Simulation summary

When a shorted capacitor of polar (Pca21) Hf0.5Zr0.5O2 (001) between W(110) electrodes (8 cation planes thick, ordered alloy, bcc W strained to fit the film, abrupt single-domain model, polarization counted from cubic fluorite, with Al in place of all the outermost cations and 1/2 O removed for each outermost cation at its top interface, polarized away from the top interface) is calculated with TASK on r²SCAN+rVV10 geometries (remark: not checked against measurements), the n-type Schottky barrier shift at the top interface with respect to the stoichiometric case is 0.87 eV.

When an O atom (bonded to 2 Ga and 1 Zn at 1.82 to 1.97 Å) in In-Ga-Zn oxide (amorphous, 1:1:2 metal atomic ratio) (quenched sample no. 5, free of defects) is calculated with HSE06 on r²SCAN geometries (remark: such values missed their lab check; a learned potential made the glass), the nuclear quadrupole coupling constant C_Q of ¹⁷O is 6.03 MHz.

We ran RPBE//r²SCAN+rVV10 on the ligand transfer F* + Al(CH3)3 → CH3* + AlF(CH3)2, which hands CH3 to a top Ga atom (originally bonded to 3 F and 2 O; already with 2 CH3 in place of as many F; already 2.8 Å from its original site) on fluorine-passivated β-Ga2O3(010) with 11.6 fluorine atoms per nm² (cell area 1.37 nm²) (remark: not checked against measurements; the surface is metastable, as it has a lower form) and found that its ΔE_ads before reaction (negative if bound) is -0.08 eV.

When a free pair of neutral selenium and molybdenum atoms (lowest-lying state found, unrestricted orbitals) is calculated with scalar-relativistic r²SCAN, the expectation value of S² at a separation of 2.2 Å is 6.18.

When an S atom (bonded to 2 C, and to Ru of the surface) of intact adsorbed thiophene on bare Ru(0001) (coverage 0.99 per nm²) is calculated with RPBE ΔSCF on r²SCAN+rVV10 geometries (remark: not checked against measurements; at best metastable, as a reacted form is lower), the core-level S 2p3/2 binding-energy shift (relative to S bonded to 2 C in gaseous thiophene, after adding the adsorbate-free surface's work function) is -1.50 eV.

When Ti diffusion by exchange with a vacancy in orthorhombic nickel silicide NiSi [Pnma] (at a Ni lattice site with a paired Ni vacancy, cell axes ordered b < a < c) is calculated with r²SCAN (remark: not checked against measurements), the vacancy–solute binding energy, positive for attraction is 0.24 eV.

When the gas-phase reaction GaH2(OMe) → GaH3 + HCHO is calculated with PBE0-D3(BJ) (remark: not checked against measurements), the ΔH_rxn at 298 K is 157.9 kJ mol⁻¹ and the ΔS_rxn at 298 K and 1 bar is 134 J/(mol K).

We ran DD-PBE0 on HSE06 geometries on a H–H defect pair (H_i–H_i) in m-ZrO2 (charge -1, spin 1/2, about C1 symmetry, nucleus: Zr with 7 O at 2.08 to 2.26 Å, 3.24 Å from the atom with the most spin) (remark: hardly checked against measurements for such a metal; this charge is never the stable one; the orbital term is left out, and may be large; the isotropic part lacks core polarization) and found that its ⁹¹Zr anisotropic hyperfine coupling constant b (A∥ = a + 2b) is -5.29 MHz.

We ran ωB97M-V/SMD//B3LYP-D4 on the second intermediate in the aqueous cleavage of the Si-Si bond of Si(OSiH3)3-SiH3 (a cluster model of silicon under its native oxide) by OH⁻ (3 further explicit waters, etchant at 1 mol/L, associative path; at this point: with the bond broken and a new group on the center) and found that its net atomic charge of the silicon centre from intrinsic atomic orbitals is 1.92 e and its IAO charge on the leaving Si is -0.26 e.

We ran ωB97M-V//ωB97X-D3(BJ) on the gas-phase ligand exchange TaCl5 + SiH3N(CH3)2 → Ta(N(CH3)2)Cl4 + SiH3Cl (remark: not checked against measurements) and found that its Δ_rH(298 K) is -38.0 kJ mol⁻¹, its reaction Gibbs free energy (T = 100 °C, p = 1 bar) is -38.2 kJ mol⁻¹, its reaction Gibbs free energy (T = 200 °C, p = 1 bar) is -38.0 kJ mol⁻¹, its reaction Gibbs free energy (T = 300 °C, p = 1 bar) is -37.8 kJ mol⁻¹ and its reaction Gibbs free energy (T = 400 °C, p = 1 bar) is -37.6 kJ mol⁻¹.

We ran PBEsol on rescaled r²SCAN geometries on the Ti–Ti solute pair (both atoms on Ir lattice sites) in cubic Ir [Fm-3m] (108-site supercell, pair separation 3.81 Å, lattice-site separation 3.85 Å, 4 common host neighbors) (remark: the same calculation in r2SCAN missed its lab check on indium's pairs in Cu and Ag; the interaction reaches far, so further shells and periodic images may matter) and found that its E_b (positive if bound) is -0.065 eV.

We ran r²SCAN on an O atom (bonded to 1 In and 3 Zn; 3.23 Å from the defect) at an O vacancy holding two H (charge +2; as one H on metal and a hydroxyl; the missing O was bonded to 2 In and 2 Zn; nearest metals Zn at 1.8 Å, Zn at 2.3 Å, In at 2.5 Å, In at 2.6 Å and Zn at 2.8 Å) in amorphous In-Zn mixed oxide with a molar In-to-Zn ratio of 1:3 (remark: not checked against measurements; a learned potential made the glass; without the cell's charged background, about 0.2 eV higher per unit of positive charge; with the core hole its sign may differ) and found that its O 1s BE shift (initial state only) vs. mean O BE of the defect-free film is 0.12 eV and its defect-induced initial-state shift in the O 1s binding energy of the same atom is 0.01 eV.